crystal & symmetry & case & method & result \\
\hline
Ba2SiO2S2 & P21/m & As substituting for S (5-fold site), 1 in 8 & PBEsol+D3(BJ) & calculated largest energy gap near the Fermi level 2.230 eV; calculated highest occupied to lowest unoccupied eigenvalue gap 0.170 eV \\
rhombohedral NbTlBa2O6 & R-3 & substitutional Na impurity at the Ba site, 1 in 8 & r2SCAN & cell spin magnetic moment 1 μ_B; maximum site-projected spin moment 0.079 μ_B \\